Calculations on a freestanding sheet of ordered Hf0.25Zr0.75Se2 (P-3m1, No. 164) (2 layers thick) with DFT (LDA) yield a computed smallest direct gap of 0.221 eV.
Calculations on Fe2NiPt (Pmmm, No. 47) with EAM (force field) yield a volume of 11.8 Å³ per atom.
With DFT-PBE, we obtain for S substituting for Cl in CaHCl (P63/mmc) (1 in 8) a lattice constant a of 3.880 Å, a lattice constant c of 7.970 Å, a mean distance from the doped site to its 12 nearest neighbours of 2.964 Å and a change in volume per atom of -0.826 %.
With r²SCAN+D4, we obtain for a sheet of alpha-MgCl2 (R-3m) (3 layers) an ionization energy of 8.49 eV.
With DFT-PBE, we obtain for FHfN (Pmn2_1, No. 31) a computed band gap of 2.75 eV.
With DFT-PBEsol, we obtain for a (100) film of InBi (about 12 Å thick, with P for the outermost Bi) (remark: doubtful) a density of states within about 0.2 eV of the Fermi level of 0.272 states/eV per atom.
With DFT-PBEsol, we obtain for a neutral vanadium vacancy defect (Va_V) in layered perovskite O4Sr2V (35 atoms/cell) a mean outward shift of the defect site's first shell of neighbours of 0.155 Å and a largest shift of a host atom of 0.330 Å.
With PET-OMat-S (machine-learned potential), we obtain for neutral interstitial molybdenum (Mo_i) in MoS2TaTe2 (P-6m2, No. 187) (24-site supercell, all Δμ = 0 relative to the elemental phases) (remark: doubtful: it includes the strain energy of another functional's geometry) a formation energy of 1.64 eV.
With PET-OMat-S (machine-learned potential), we obtain for the (100) surface of ordered Ta0.5Nb0.5N (Imm2, No. 44) (8.8 Å thin film) a surface energy of 2.69 J/m².
With DFT-PBEsol, we obtain for a freestanding sheet of ordered GaSe0.75S0.25 (remark: doubtful) an ionization energy of 6.02 eV.
Calculations on aluminum-site zinc (Zn_Al) (site 3 of 4) in Al2GaN3 (P3m1, No. 156) (site fraction 1/16) with DFT-PBEsol yield a substitution energy of 4.49 eV.
Calculations on Sr2TiNbO6 (I4/m) with DFT-PBE yield a formation energy of -2.98 eV per atom.
With revPBE, we obtain for Ir4ScSm (F-43m, No. 216) (remark: doubtful) a density of states within about 0.4 eV of the Fermi level of 1.609 states/eV per atom and a spin polarisation near the Fermi level of 61.60 %.
With DFT-PBE, we obtain for a freestanding sheet of ordered AlTe0.5Se0.5 an electron affinity of 3.68 eV.
Calculations on IrNi2PtSi4 (Pm, No. 6) with DFT (LDA) yield a density of states within about 0.4 eV of the Fermi level of 0.295 states/eV per atom.
Calculations on the (10-10) surface of In3Al3P3Sb2As (P31m) (18.9 Å film) with DFT-r2SCAN yield an ionization energy of 4.64 eV.